Q: What does a mean-field microkinetic model on rev-vdW-DF2 (worse than guessing on published processes) give for thermal ALD of CoSi on Co/Si-terminated CoSi(100) from CoCp(CO)2, then SiH2Cl2 (doses: 10 Pa for 2 s then 100 Pa for 10 s, with 5 s purges) (remark: this model missed its lab check; growth from the precursor alone may be false; the model has no sink for the precursor's carbon, so any that stays limits growth; some by-products' volatility is assumed; no growth of CoSi, with solid C favoured; that may be false, as this functional puts deposition too far uphill; not yet steady)?
A: The net Co atom uptake per ALD cycle at 300 °C is 0.074 atoms/nm² and the net Si atom uptake per ALD cycle at 300 °C is 0.15 atoms/nm².

Q: What does a mean-field microkinetic model on optB88-vdW//rev-vdW-DF2 (worse than guessing on published processes) give for thermal-mode ALD of CoSi2, step 1 Co(CH2CHCH2)(CO)3, step 2 SiCl4, step 3 H2, on the Si-terminated CoSi2(111) growth surface (doses: 10 Pa for 2 s then 100 Pa for 10 s then 100 Pa for 10 s, with 5 s purges) (remark: this model missed its lab check; growth from the precursor alone may be false; the model has no sink for the precursor's carbon, so any that stays limits growth; no growth of CoSi2, with solid C favoured; that may be false, as this functional puts deposition too far uphill; not yet steady)?
A: The net Co atom uptake per ALD cycle at 200 °C is 0.067 atoms/nm² and the net Si atom uptake per ALD cycle at 200 °C is 0.00 atoms/nm².